Task: estimate the DFT-PBE result for MnPt$_6$Ni$_5$ [P4/mmm, #123] (+1% (001) biaxial strain) (remark: doubtful).
Answer: energy difference ΔE with respect to the unstrained lattice 1.629 meV atom⁻¹

Q: What does rVV10 give for a sheet of TaSe2?
A: The density of states within about 0.2 eV of the Fermi energy is 0.619 states/eV per atom.